- pyrochlore Cd₂Ta₂O₇, neutral O vacancy (4-fold site), pure-element reservoirs, 44-atom supercell: PBEsol energy of formation 3.7 eV
- SnSiO₄ (space group No. 65), neutral Sn vacancy, biaxial ε_∥ = +1.5% on (001) ≡ {001}_tet, 24 atoms/cell, μ_i from the pure elements: SevenNet-0+D3(BJ) (machine-learned potential) energy of formation 8.7 eV
- WMo2ReS8 (space group Pmm2), neutral H interstitial, 24-atom cell, from the pure elements: PBE+D3(BJ) energy of formation 1.5 eV
- corundum-type V2O3 (space group R-3c), neutral V interstitial, 40-atom cell, V-rich: r2SCAN (remark: doubtful: it includes the strain energy of another functional's geometry) energy of formation 0.0 eV
- Ni₂GeSi (space group No. 11), neutral antisite Ni on the Ge sublattice, pure-element reservoirs, 32-atom supercell: PBEsol (remark: doubtful: it includes the strain energy of another functional's geometry) energy of formation 1.5 eV
- Pb₄SSe₂Te (space group No. 25), neutral antisite Te on the S sublattice, pure-element reservoirs, 32-atom supercell: PBEsol energy of formation 0.2 eV
- full-Heusler LiPd₂Ge, neutral antisite Ge on the Pd sublattice, pure-element reservoirs, 32-atom supercell: PBEsol energy of formation 1.3 eV
- GeSi₅N₈ (space group No. 6), neutral N vacancy (site 8 of 8), pure-element reservoirs, 28-atom supercell: r2SCAN (remark: doubtful: it includes the strain energy of another functional's geometry) energy of formation 6.2 eV
- Hf5CN4 (space group R-3m), neutral H interstitial, 30-atom cell, from the pure elements: PBEsol energy of formation 1.4 eV
- Ta₂WMoP₄ (space group No. 38), neutral P vacancy (next to 1 Mo, 4 Ta and 1 W), pure-element reservoirs, 24-atom supercell: r²SCAN+D3(BJ)-ATM (remark: doubtful: it includes the strain energy of another functional's geometry) energy of formation 4.2 eV
- SnSi₇ (space group No. 215), neutral Sn vacancy, Si-rich environment, 32 atoms per supercell: PET-OMat-S (machine-learned potential) energy of formation 3.8 eV
- alpha-Cs3Sb2Cl9 (space group P321), neutral Cs vacancy (site 2 of 2), 28-atom cell, from the pure elements: PBE energy of formation 4.2 eV